DFT results

Sr2TiMoO6 [I4/m], +2% biaxial strain in the (110) plane, other dimensions held by DFT (PBEsol) -> net magnetic moment μ 0.00 Bohr magnetons per atom
MnCoS2 [R-3m], [0001] axis strained by +2%, remaining dimensions unchanged by DFT-LDA -> net magnetic moment μ 1.09 Bohr magnetons per atom
PdNi6 [Immm], +1.6% equibiaxial strain in (010), other strain components zero by revPBE -> net magnetic moment μ 0.63 Bohr magnetons per atom
TiCuAl2 [Cmmm], in the unit cell of TiTaAl2 by DFT (PBEsol) -> net magnetic moment μ 0.00 Bohr magnetons per atom
Sr2ZrRuO6 [Amm2], pressure: 2 GPa by WC (remark: doubtful) -> net magnetic moment μ 0.13 Bohr magnetons per atom
Co3Cu4Al5 [Cmm2] by DFT (PBEsol) -> net magnetic moment μ 0.18 Bohr magnetons per atom
beta-Mn2V2O7 [C2/m], uniaxial strain ε = +2.4% along [010] by DFT (PBE) -> net magnetic moment μ 0.91 Bohr magnetons per atom
Hg3NiO4 [P63mc] by PBE+U -> net magnetic moment μ 0.00 Bohr magnetons per atom